According to r2SCAN, tetragonal Ba₃In₂S₅I₂ (I4/mmm) has a net magnetic moment of 0.00 μB per atom. At the LDA level, monoclinic Li₂GeO₃ (C2/c) shows a net magnetic moment of 0.00 μB per atom. At the r2SCAN+D4 level, orthorhombic GeClF₃ (Cmc2₁) shows a net magnetic moment of 0.00 μB per atom. According to r2SCAN+rVV10, trigonal Mg₁₁Bi₈ (P-3m1) has a net magnetic moment of 0.00 μB per atom. At the r2SCAN level, rhombohedral Ca₃Y₄Te₉ (R-3m) shows a net magnetic moment of 0.00 μB per atom. At the r2SCAN+D4 level, orthorhombic Zr(OH)₄ (Cmmm) shows a net magnetic moment of 0.00 μB per atom. According to r2SCAN, tetragonal Li₅YbMgBi₃ (I4mm) (remark: the magnetic order is undecided) has a net magnetic moment of 0.02 μB per atom. According to PBE, FeCo2Zn (Fm-3m) has a net magnetic moment of 1.23 μB per atom. According to r2SCAN+U, monoclinic NaMn₂O₄ (Pm) has a net magnetic moment of 0.00 μB per atom. At the r2SCAN level, Sr2CoO4 (I4/mmm) shows a net magnetic moment of 0.29 μB per atom. According to r2SCAN, monoclinic MgAl₂H₈ (C2/m) has a net magnetic moment of 0.00 μB per atom. At the r2SCAN+D4 level, trigonal YBiI₆ (P312) shows a net magnetic moment of 0.00 μB per atom.